First-principles data

formula & symmetry & theory & cell volume per atom [A^3/atom] \\
\hline
monoclinic Si2GeO6 & C2 & DFT (PBE) & 13.7 \\